Calculated properties

According to r2SCAN, tetragonal MgZr2Al2 in P4/mbm has a CIELAB lightness L* of 78, a CIELAB a* of -3, a CIELAB b* (+ yellow, − blue) of 5 and a CIELAB chroma C* of 6.
According to r2SCAN, Cs3CdH5 in I4/mcm has a shear modulus G of 8.7 GPa, a Young's modulus (Y) of 21.4 GPa, a ν of 0.23, a density ρ of 3.85 g/cm3, a bulk modulus of elasticity of 12.8 GPa and a universal anisotropy index (5G_V/GR + KV/KR − 6) of 0.24.
According to r2SCAN+U+rVV10, NaCrCl4 in C2/c has a theoretical energy gap of 2.51 eV.
At the r2SCAN level, orthorhombic PaCr2B6 in Immm shows a DOS at EF with SOC of 0.43 per eV per atom.
At the r2SCAN+rVV10 level, monoclinic CaNd2Po4 in P2/m shows a heat of formation of -1.44 eV atom⁻¹.
At the r2SCAN level, tetragonal YIr4Si2 in P42/mnm shows an average interband contribution to Im(ε) in the 800–2500 nm range of 22.
At the r2SCAN+rVV10 level, triclinic C15H22O3 in P1 shows an effective mass of holes at 14° to the b-axis of 2.9 mₑ, a mh at 14° to [100] of 6.1 mₑ and a valence-band hole effective mass at an angle of 6° to the reciprocal axis c* of 14 mₑ.
At the r2SCAN level, Sc2Nb4Si3C3 in C2/c shows a principal EFG component Vzz at the Sc site of 0.64 ×10²¹ V/m², a Sc-site field-gradient asymmetry parameter of 0.26, a magnitude of CQ(Sc) of 3.41 MHz and a highest nuclear quadrupole resonance frequency of scandium of 0.726 MHz.
According to r2SCAN, SrCo2Si2 in Fddd has a heat of formation of -0.43 eV atom⁻¹.
At the r2SCAN level, tetragonal Cr5Ir in P4/mmm shows an unsigned on-site spin magnetic moment (Ir, w/ SOC) of 0.13 μ_B and a total spin moment M_spin with spin–orbit coupling (SOC) of 3.01 μB per formula unit.
At the r2SCAN level, rhombohedral CaNiCu2 in R-3m shows a bare conduction-electron plasma energy Ep of 5.42 eV, a minimum principal-axis bare plasma energy ħω_p,min of 3.64 eV, a lowest bulk plasmon energy of 7.85 eV, a −ε1/ε2 at 633 nm of 0.32, an opaque-surface solar absorptance α_sol of 40 % and a visible light transmission (VLT) through a 10 nm film of 33 %.
At the r2SCAN level, cubic ErNi4Cd in F-43m (remark: 4f levels left out) shows a theoretical energy gap of 0.00 eV.
At the r2SCAN level, ScZr2Rh in I4/mmm shows a closest Sc–Rh contact distance of 2.80 angstrom, a closest Zr–Rh contact distance of 2.84 angstrom and a minimum Zr–Zr interatomic distance of 3.13 angstrom.
According to r2SCAN+U+rVV10 shifted to the HSE06 gap, ZnVCl4 in P2/m has a zero-frequency electronic refractive index of 1.89, an electronic contribution to the dielectric constant of 3.58, an optical constant n at 589 nm of 1.93, a static electronic birefringence of 0.080, an optical birefringence at 589 nm of 0.092 and an Abbe no. of 35.
At the HSE06 level, monoclinic Rb3PrTm2Te6 in C2/m (remark: 4f levels left out) shows a theoretical minimum vertical gap between the valence and conduction bands of 2.59 eV.
At the r2SCAN level, tetragonal MnFe3 in I4/mmm shows a principal EFG component Vzz at the Mn site of -0.52 ×10²¹ V/m², a Mn-site field-gradient asymmetry parameter of 0.00, a magnitude of CQ(Mn) of 4.12 MHz and a highest nuclear quadrupole resonance frequency of manganese of 1.24 MHz.
According to r2SCAN, cubic ScRuGa3 in Pm-3m has a C11 of 179 GPa, a C12 of 107 GPa and a C44 of 93.6 GPa.
According to r2SCAN, orthorhombic BaCaGa3 in Cmcm has a shear modulus G of 25.9 GPa, a Young's modulus (Y) of 64.2 GPa, a ν of 0.24, a density ρ of 4.57 g/cm3, a bulk modulus of elasticity of 40.6 GPa and a universal anisotropy index (5G_V/GR + KV/KR − 6) of 0.06.
At the r2SCAN level, orthorhombic LaPdZn2Ga in Imm2 shows a density ρ of 7.60 g/cm3.
At the r2SCAN level, rhombohedral EuHf(SO4)3 in R3c shows a n(S 3p) per atom summed over filled states of 1.0, a DOS-weighted average of E − E_VBM over occupied S 3p states of -10.79 eV, a n(O 2p) per atom summed over filled states of 4.5 and a DOS-weighted average of E − E_VBM over occupied O 2p states of -7.45 eV.
At the r2SCAN+U level, YVF7 in P21/c shows a closest V–F contact distance of 1.79 angstrom and a closest Y–F contact distance of 2.15 angstrom.
According to r2SCAN, VCoPdPt in I-4m2 has an absorption cross section per unit volume of a small sphere in water from 400 to 700 nm of 9.8 μm²/μm³ and an absorption cross section per unit volume of a small sphere in water from 700 to 1350 nm of 2.8 μm²/μm³.
At the r2SCAN + SOC level, tetragonal FeRh5Zn2 in I4/mmm shows a magnetocrystalline anisotropy constant of -1.15 MJ/m³ and a MAE of -0.77 meV per magnetic atom.
According to r2SCAN, orthorhombic CuCrHfS4 in Imma has a hydrostatic pressure coefficient of the energy gap of -27.8 meV/GPa, a theoretical bandgap volume deformation potential αV of 2.56 eV, a theoretical dE_g^dir/d ln V of 2.56 eV, a relative change in magnetic moment per unit volumetric strain, (dM/M)/(dV/V) of 0.44 and a bulk modulus of elasticity of 92.2 GPa.
According to r2SCAN, tetragonal Mg2PtAg in P4/mmm has a n(Pt 5d) per atom summed over filled states of 9.4, a platinum 5d band centre (filled states only, Fermi level at zero) of -3.46 eV, a n(Ag 4d) per atom summed over filled states of 9.9 and a silver 4d band centre (filled states only, Fermi level at zero) of -5.36 eV.
According to r2SCAN, orthorhombic KVO(SO4)2 in P212121 has a me* of 2.80 mₑ.
According to r2SCAN, orthorhombic Mg14GaSi in Amm2 has a mean atomic volume of 21.4 Å³ per atom.
At the r2SCAN level, tetragonal ScAu8 in I4/mmm shows a DOS at EF with SOC of 0.41 per eV per atom.
According to r2SCAN+U+rVV10, monoclinic KYCuBr6 in C2 has a n(K 3p) per atom summed over filled states of 6.0, a DOS-weighted average of E − E_VBM over occupied K 3p states of -11.96 eV, a n(Y 4d) per atom summed over filled states of 1.7, a n(Cu 3d) per atom summed over filled states of 9.4, a DOS-weighted average of E − E_VBM over occupied Cu 3d states of -3.22 eV and a n(Br 4p) per atom summed over filled states of 5.5.
According to r2SCAN + SOC, HgCd3Se4 in Pmn21 has a SOC-corrected r2SCAN band gap of 0.58 eV.
According to HSE06, triclinic C12H14Cl4N2Pt in P-1 has a theoretical minimum vertical gap between the valence and conduction bands of 3.31 eV, a theoretical Eg (with SOC) of 3.01 eV and a theoretical direct gap Eg,dir with spin-orbit coupling included of 3.03 eV.
At the r2SCAN level, monoclinic Ba2MgPt2Sn3 in Cm shows an ε1 at 633 nm of 0.56 and an imaginary part of the relative permittivity at 633 nm of 13.